Formula, Symmetry, Functional, Largest local d moment surviving at long times in the paramagnet [μB], Instantaneous d-shell moment (maximum over sites) [μB], m*/m_band
Ti3Sn, Pm-3m, PBEsol+DMFT, 0.374, 1.699, 1.350